Computed values

According to PBEsol with spin–orbit coupling + Landauer transport, the bcc W Σ5 (310)[001] symmetrical tilt grain boundary containing Al (W-site substitution, solute areal density 3.15 nm⁻²) (remark: the same calculation in r2SCAN missed its lab check on pure metals' clean boundaries; may not be converged) has a specific resistance added to the clean boundary's of 0.45 fΩ m², a specific resistance of 1.69 fΩ m², a mean electron reflection probability of 57.7 % and a Landauer conductance per area of 0.3411 ×10¹⁵ S/m².
At the PBEsol with spin–orbit coupling + Landauer transport level, Ru at the Σ3(111)[1-10] coherent twin boundary in fcc Ir (Ir-site substitution, solute areal density 3.12 nm⁻²) (remark: the same calculation in r2SCAN missed its lab check on pure metals' clean boundaries; the solute hardly binds there; the solute's site lies off the boundary plane; may not be converged) shows a specific resistance added to the clean boundary's of 0.022 fΩ m², a specific resistance of 0.159 fΩ m², a mean electron reflection probability of 22.4 % and a Landauer conductance per area of 1.408 ×10¹⁵ S/m².